Calculations on Cu2AlGaS4 (I-4) (1 + 1 superlattice) with PBEsol+D3(BJ) yield a volume of 18 Å³ per atom. With rVV10, we obtain for triclinic SiGeSe2S2 (P1, #1) (SL with (m, n) = (1, 1)) a hole mass (harmonic mean over directions) of 0.516 m_e. Calculations on tetragonal Co4Ag2AlSn (P4/mmm, #123) (SL with (m, n) = (1, 1)) with HSE yield a theoretical band gap of 0.0 eV. With GGA-PBEsol, we obtain for orthorhombic Ta5Ru (Cmmm, #65) a transverse speed of sound in a polycrystal of 2.276 km/s and an elastic Debye temperature of 297.0 K. With HSE, we obtain for Ba4GeP (P4/mmm) a theoretical band gap of 0.0 eV. Calculations on triclinic Nb4Se3S3 (P-1, #2) (SL with (m, n) = (2, 2)) with GGA-PBEsol (remark: doubtful: the cells may differ in a second way, such as a distortion that only some of them made, so their differences needn't come from the stated change) yield a density of states within about 0.4 eV of the Fermi level of 0.437 states/eV per atom. With GGA-PBEsol, we obtain for TlAlPSb (Pmm2) a formation energy of 0.0 eV per atom. With GGA-PBEsol, we obtain for monoclinic SrNiCuAu (Pc, #7) (SL with (m, n) = (2, 2)) a formation energy of -0.2 eV per atom. With PET-OMat-S (machine-learned potential), we obtain for orthorhombic LaCuZn2Ge (Imm2, #44) a formation energy of -0.4 eV per atom. With PET-OMat-S (machine-learned potential), we obtain for tetragonal ZrTiAl6 (I4mm, #107) (SL with (m, n) = (1, 1)) a bulk modulus of 101 GPa. Calculations on tetragonal CaLaTeSe (P4/mmm, #123) (SL with (m, n) = (1, 1)) with HSE12 yield a volume of 31 Å³ per atom. With GGA-PBEsol, we obtain for hexagonal TiAlB4 (P6/mmm, #191) (SL with (m, n) = (2, 2)) a volume of 8 Å³ per atom. Calculations on TiCo (Pm-3m) with MACE-MPA-0 (machine-learned potential) yield a volume of 13 Å³ per atom. With GGA-PBEsol, we obtain for PdCu4Au2 (P-4m2) a theoretical band gap of 0.0 eV. Calculations on trigonal Mn6O (P-31m, #162) with GAM (remark: doubtful: it includes the strain energy of another functional's geometry) yield a formation energy of 0.5 eV per atom. Calculations on tetragonal CoPb2 (I4/mcm, #140) with SevenNet-0 (machine-learned potential) yield a formation energy of 0.2 eV per atom.